Simulation summary

Compound  Theory  Remark  Result
CdZnTe2(100) [zincblende (110)] grown on SrAl4O7(001)  r2SCAN+rVV10  -  work of separation 0.86 J/m²; shortest distance across 1.91 Å; interface dipole 0.76 eV
CuGaS2(110) grown on tetragonal HfO2(100)  r2SCAN+rVV10  -  work of separation 1.30 J/m²; shortest distance across 1.89 Å; interface dipole 2.32 eV
Sr0.5Pb0.5SnO3/LaInO3 on NdScO3(001)  a dielectric-dependent hybrid with spin–orbit coupling  -  hole barrier from the first layer into the second 0.303 eV; computed first layer's gap 3.345 eV; computed second layer's gap 4.915 eV
a-Ba0.7Zr0.3O1.3 gate dielectric on GaN  r2SCAN meta-GGA  a learned potential made the glass  insulator density 5.016 g/cm³; insulator's optical permittivity 3.474